Simulation summary

compound & system & theory & remark & initial-state oxygen 1s core-electron binding energy minus its mean value in the film without defects [eV] & O 1s binding energy shift in the initial-state approximation, relative to the same atom without the defect [eV] \\
\hline
amorphous GaZnO_x (Ga/Zn = 5/1) & O atom (bonded to 2 Ga and 1 Zn; 3.55 Å from the defect) at an O vacancy holding one H (charge -1; as H on metal; the missing O was bonded to 3 Ga; nearest metals Ga at 1.5 Å, Ga at 1.5 Å, Ga at 1.8 Å, Ga at 3.3 Å and Ga at 3.5 Å) & r²SCAN & not checked against measurements; a learned potential made the glass; metals trap two of the electrons; without the cell's charged background, about 0.2 eV higher per unit of positive charge; with the core hole its sign may differ & -0.07 & -0.01 \\
InGaZnO4 in a low-density amorphous state at 5.24 g/cm³ & O atom (bonded to 1 Ga and 3 Zn; 3.05 Å from the defect) at an O vacancy holding one H (charge -1; as H on metal; the missing O was bonded to 1 In, 1 Ga and 1 Zn; nearest metals Ga at 1.5 Å, Zn at 1.7 Å, In at 2.3 Å, Zn at 3.0 Å and Zn at 3.3 Å) & r²SCAN & not checked against measurements; a learned potential made the glass; it may ionize in a larger cell; metals trap two of the electrons, and in HSE06 such forms are almost never as stable as charge +1; without the cell's charged background, about 0.2 eV higher per unit of positive charge; with the core hole its sign may differ & 0.15 & -0.25 \\
amorphous mixed oxide of indium, gallium and zinc in the atomic proportions 1:2:1 & O atom (bonded to 2 In and 2 Zn; 2.84 Å from the defect) at interstitial H (charge +1; as a hydroxyl; nearest metals Zn at 2.3 Å, In at 2.4 Å, Ga at 2.6 Å, In at 2.6 Å and Ga at 2.8 Å) & r²SCAN & not checked against measurements; a learned potential made the glass; without the cell's charged background, about 0.2 eV higher per unit of positive charge; with the core hole its sign may differ & 0.18 & 0.27 \\
amorphous Ga-Zn oxide (Ga:Zn = 2:1) & O atom (bonded to 3 Ga; 3.41 Å from the defect) at an O vacancy (charge 0; the missing O was bonded to 2 Ga and 2 Zn; nearest metals Ga at 1.6 Å, Ga at 1.8 Å, Zn at 2.5 Å, Zn at 2.6 Å and Zn at 2.8 Å) & r²SCAN & not checked against measurements; a learned potential made the glass; with the core hole its sign may differ & 0.65 & 0.08 \\
amorphous mixed oxide of indium, gallium and zinc in the atomic proportions 2:1:3 & O atom (bonded to 3 In and 1 Zn; 3.78 Å from the defect) at interstitial H (charge -1; as a hydroxyl; nearest metals Zn at 2.3 Å, Zn at 2.3 Å, Zn at 2.5 Å, Zn at 2.6 Å and Zn at 2.8 Å) & r²SCAN & not checked against measurements; a learned potential made the glass; metals trap two of the electrons, and in HSE06 such forms are almost never as stable as charge +1; includes a lasting rearrangement of the glass; without the cell's charged background, about 0.2 eV higher per unit of positive charge; with the core hole its sign may differ & -0.32 & -0.16 \\
amorphous InZnO_x (In/Zn = 2/1) & O atom (bonded to 3 In and 2 Zn; to 3 In and 1 Zn without the defect; 2.79 Å from the defect) at an O vacancy holding one H (charge +1; as H on metal; the missing O was bonded to 2 In and 2 Zn; nearest metals Zn at 2.2 Å, Zn at 2.3 Å, In at 2.3 Å, In at 2.6 Å and In at 3.0 Å) & r²SCAN & not checked against measurements; a learned potential made the glass; without the cell's charged background, about 0.2 eV higher per unit of positive charge; with the core hole its sign may differ & 0.29 & 0.18 \\
amorphous mixed oxide of indium, gallium and zinc in the atomic proportions 1:3:2 & O atom (bonded to 1 In and 2 Zn; 2.73 Å from the defect) at an O vacancy holding one H (charge -1; as H on metal; the missing O was bonded to 2 In, 1 Ga and 1 Zn; nearest metals Ga at 2.1 Å, In at 2.2 Å, Zn at 2.2 Å, In at 2.4 Å and Zn at 3.2 Å) & r²SCAN & not checked against measurements; a learned potential made the glass; it may ionize in a larger cell; metals trap two of the electrons, and in HSE06 such forms are almost never as stable as charge +1; without the cell's charged background, about 0.2 eV higher per unit of positive charge; with the core hole its sign may differ & -1.03 & -0.04 \\
amorphous mixed oxide of indium, gallium and zinc in the atomic proportions 2:3:1 & O atom (neighbours Ga at 1.82 Å (which has 4 O), In at 2.05 Å (5 O), In at 2.15 Å (6 O); 1.91 Å from the defect) at an O vacancy (charge +2; the missing O was bonded to 2 In, 1 Ga and 1 Zn; nearest metals In at 2.3 Å, In at 2.6 Å, Zn at 2.7 Å, Ga at 2.7 Å and In at 3.4 Å) & r²SCAN & not checked against measurements; a learned potential made the glass; without the cell's charged background, about 0.2 eV higher per unit of positive charge; with the core hole its sign may differ & 0.77 & 0.78 \\
amorphous mixed oxide of indium, gallium and zinc in the atomic proportions 3:1:1 & O atom (bonded to 1 In, 1 Ga and 2 Zn; 2.77 Å from the defect) at an O vacancy with one H 3.9 Å away (charge -1; as H on metal; the missing O was bonded to 2 In and 1 Zn; the metals nearest to the vacant site are Ga at 1.1 Å, Zn at 1.8 Å, Zn at 2.0 Å, In at 3.3 Å and Zn at 3.4 Å) & r²SCAN & not checked against measurements; a learned potential made the glass; it may ionize in a larger cell; metals trap two of the electrons, and in HSE06 such forms are almost never as stable as charge +1; without the cell's charged background, about 0.2 eV higher per unit of positive charge; with the core hole its sign may differ & 0.30 & -0.17 \\
amorphous In-Ga-Zn oxide (In:Ga:Zn = 5:1:3) & O atom (bonded to 2 In and 2 Zn; 2.68 Å from the defect) at an O vacancy holding one H (charge -1; as H on metal; the missing O was bonded to 1 In, 1 Ga and 1 Zn; nearest metals Zn at 1.5 Å, In at 2.1 Å, Ga at 2.5 Å, Zn at 3.3 Å and Zn at 3.4 Å) & r²SCAN & not checked against measurements; a learned potential made the glass; it may ionize in a larger cell; metals trap two of the electrons, and in HSE06 such forms are almost never as stable as charge +1; without the cell's charged background, about 0.2 eV higher per unit of positive charge; with the core hole its sign may differ & -0.61 & -0.34 \\
amorphous mixed oxide of indium, gallium and zinc in the atomic proportions 1:4:1 & O atom (bonded to 1 In and 2 Ga; 2.63 Å from the defect) at interstitial H (charge -1; as H on metal; nearest metals Ga at 1.7 Å, Zn at 1.8 Å, Ga at 2.8 Å, Ga at 3.0 Å and Ga at 3.1 Å) & r²SCAN & not checked against measurements; a learned potential made the glass; usually not the lowest form at this charge; without the cell's charged background, about 0.2 eV higher per unit of positive charge; with the core hole its sign may differ & -0.79 & -0.44 \\
amorphous InGaO_x (In/Ga = 3/1) & O atom (bonded to 3 In and 1 Ga; 4.00 Å from the defect) at interstitial H (charge -1; as H on metal; nearest metals Ga at 1.7 Å, In at 2.3 Å, Ga at 2.9 Å, Ga at 3.2 Å and In at 3.3 Å) & r²SCAN & not checked against measurements; a learned potential made the glass; usually not the lowest form at this charge; without the cell's charged background, about 0.2 eV higher per unit of positive charge; with the core hole its sign may differ & -0.02 & -0.04 \\
amorphous mixed oxide of indium, gallium and zinc in the atomic proportions 1:1:2 & O atom (bonded to 1 In, 1 Ga and 1 Zn; 2.97 Å from the defect) at an O vacancy holding two H (charge +2; as one H on metal and a hydroxyl; the missing O was bonded to 1 In, 1 Ga and 2 Zn; nearest metals Zn at 2.0 Å, Zn at 2.0 Å, In at 2.2 Å, Ga at 2.4 Å and Zn at 3.4 Å) & r²SCAN & not checked against measurements; a learned potential made the glass; without the cell's charged background, about 0.2 eV higher per unit of positive charge; with the core hole its sign may differ & 0.07 & 0.32 \\
amorphous GaZnO_x (Ga/Zn = 1/1) & O atom (bonded to 2 Ga and 1 Zn; 2.96 Å from the defect) at an O vacancy holding one H (charge -1; as H on metal; the missing O was bonded to 1 Ga and 2 Zn; nearest metals Ga at 1.7 Å, Zn at 2.0 Å, Zn at 2.3 Å, Zn at 2.8 Å and Ga at 3.6 Å) & r²SCAN & not checked against measurements; a learned potential made the glass; it may ionize in a larger cell; metals trap two of the electrons; without the cell's charged background, about 0.2 eV higher per unit of positive charge; with the core hole its sign may differ & 0.03 & 0.08 \\
amorphous InZnO_x (In/Zn = 1/2) & O atom (bonded to 1 In and 3 Zn; 2.64 Å from the defect) at two interstitial H from a split H2 (charge 0; as one H on metal and a hydroxyl; the metals nearest to either H are Zn at 1.6 Å, Zn at 2.4 Å, Zn at 2.4 Å, Zn at 2.5 Å and In at 2.6 Å) & r²SCAN & not checked against measurements; a learned potential made the glass; with the core hole its sign may differ & 0.10 & 0.07 \\
amorphous GaZnO_x (Ga/Zn = 1/2) & O atom (bonded to 1 Ga and 2 Zn; to 1 Ga and 3 Zn without the defect; 2.80 Å from the defect) at interstitial H (charge +1; as a hydroxyl; nearest metals Zn at 2.4 Å, Zn at 2.5 Å, Ga at 2.6 Å, Zn at 2.7 Å and Ga at 3.4 Å) & r²SCAN & not checked against measurements; a learned potential made the glass; includes a lasting rearrangement of the glass; without the cell's charged background, about 0.2 eV higher per unit of positive charge; with the core hole its sign may differ & -0.44 & -0.75 \\
amorphous GaZnO_x (Ga/Zn = 1/5) & O atom (bonded to 1 Ga and 3 Zn; 3.32 Å from the defect) at interstitial H (charge +1; as a hydroxyl; nearest metals Zn at 2.5 Å, Zn at 2.5 Å, Ga at 2.7 Å, Zn at 2.9 Å and Zn at 3.3 Å) & r²SCAN & not checked against measurements; a learned potential made the glass; without the cell's charged background, about 0.2 eV higher per unit of positive charge; with the core hole its sign may differ & 0.43 & -0.01 \\
amorphous In-Ga-Zn oxide (In:Ga:Zn = 10:1:1) & O atom (bonded to 3 In; 2.26 Å from the defect) at an O vacancy holding two H (charge +2; as one H on metal and a hydroxyl; the missing O was bonded to 2 In and 1 Ga; nearest metals Ga at 1.8 Å, In at 2.0 Å, In at 2.3 Å, In at 3.2 Å and In at 3.5 Å) & r²SCAN & not checked against measurements; a learned potential made the glass; without the cell's charged background, about 0.2 eV higher per unit of positive charge; with the core hole its sign may differ & -0.03 & 0.10 \\
amorphous mixed oxide of indium, gallium and zinc in the atomic proportions 1:3:6 & O atom (bonded to 1 Ga and 3 Zn; 3.42 Å from the defect) at interstitial H (charge -1; as a hydroxyl; nearest metals Zn at 2.3 Å, Zn at 2.4 Å, Ga at 2.6 Å, Zn at 2.6 Å and In at 3.0 Å) & r²SCAN & not checked against measurements; a learned potential made the glass; metals trap two of the electrons, and in HSE06 such forms are almost never as stable as charge +1; includes a lasting rearrangement of the glass; without the cell's charged background, about 0.2 eV higher per unit of positive charge; with the core hole its sign may differ & 0.64 & 0.25 \\
amorphous mixed oxide of indium, gallium and zinc in the atomic proportions 3:1:2 & O atom (neighbours Zn at 2.04 Å (which has 5 O), In at 2.10 Å (5 O), In at 2.18 Å (5 O), In at 2.28 Å (5 O); 2.36 Å from the defect) at an O vacancy (charge +2; the missing O was bonded to 4 In; nearest metals In at 2.3 Å, In at 2.4 Å, In at 2.5 Å, In at 2.6 Å and Ga at 3.5 Å) & r²SCAN & not checked against measurements; a learned potential made the glass; without the cell's charged background, about 0.2 eV higher per unit of positive charge; with the core hole its sign may differ & 0.67 & 0.91 \\
amorphous form of In2O3 & O atom (bonded to 4 In; 2.74 Å from the defect) at interstitial H (charge -1; as H on metal; nearest metals In at 1.9 Å, In at 2.7 Å, In at 2.9 Å, In at 3.1 Å and In at 3.2 Å) & r²SCAN & not checked against measurements; a learned potential made the glass; usually not the lowest form at this charge; without the cell's charged background, about 0.2 eV higher per unit of positive charge; with the core hole its sign may differ & 0.04 & -0.26 \\
amorphous form of Ga2O3 & O atom (bonded to 3 Ga; 3.97 Å from the defect) at an O vacancy holding two H (charge +2; as one H on metal and a hydroxyl; the missing O was bonded to 3 Ga; nearest metals Ga at 1.8 Å, Ga at 1.8 Å, Ga at 2.3 Å, Ga at 2.9 Å and Ga at 3.3 Å) & r²SCAN & not checked against measurements; a learned potential made the glass; without the cell's charged background, about 0.2 eV higher per unit of positive charge; with the core hole its sign may differ & 0.75 & -0.04 \\
amorphous InZnO_x (In/Zn = 1/3) & O atom (bonded to 1 In and 3 Zn; 3.87 Å from the defect) at two interstitial H from a split H2 (charge 0; as one H on metal and a hydroxyl; the metals nearest to either H are Zn at 1.6 Å, Zn at 1.7 Å, Zn at 2.5 Å, Zn at 2.5 Å and In at 2.7 Å) & r²SCAN & not checked against measurements; a learned potential made the glass; includes a lasting rearrangement of the glass; with the core hole its sign may differ & 0.46 & 0.16 \\
amorphous InGaO_x (In/Ga = 1/5) & O atom (bonded to 3 Ga; 3.76 Å from the defect) at interstitial H (charge +1; as a hydroxyl; nearest metals Ga at 2.5 Å, Ga at 2.6 Å, In at 2.7 Å, Ga at 3.2 Å and Ga at 3.4 Å) & r²SCAN & not checked against measurements; a learned potential made the glass; includes a lasting rearrangement of the glass; without the cell's charged background, about 0.2 eV higher per unit of positive charge; with the core hole its sign may differ & 0.57 & -0.02 \\